Computed values

TiO2 (P42/nmc) (at 16 GPa) was studied in PBEsol, where its volumetric strain equals -7.632 %. Within rev-vdW-DF2, CrPC (R-3m) (at p = 1 GPa) is found to have a volumetric strain of -1.236 %. Within PBE+D3(BJ), Tl2Ga2SSe3 (P3m1) (at p = 1 GPa) is found to have a volumetric strain of -3.095 %. MnFeCo3Ni3 (P-4m2) (at 6 GPa) was studied in PBEsol, where its volumetric strain equals -2.869 %. Within r²SCAN+rVV10, ZnCdPbO3 (P4mm) (at 3 GPa) is found to have a volumetric strain of -6.945 %. Within PBEsol, BaAl2SnO6 (R32) (at p = 5 GPa) is found to have a volumetric strain of -2.948 %. Within r2SCAN, SnSi3 (P3m1) (at 6 GPa) is found to have a volumetric strain of -6.699 %. Within PBEsol, SnZrS2 (R-3m) (at p = 1 GPa) is found to have a volumetric strain of -1.922 %.